SrGe3Si [#107] by LAK → formation energy per atom 0.01 eV atom⁻¹
ordered SnS0.5Se0.5 [#166] by GGA-PBEsol → formation energy per atom -0.45 eV atom⁻¹
Zn2GeO4 (zinc germanate) [#74] by MACE-MPA-0 (machine-learned potential) → formation energy per atom -1.64 eV atom⁻¹
AuSnBi [#216] by HSE → formation energy per atom -0.01 eV atom⁻¹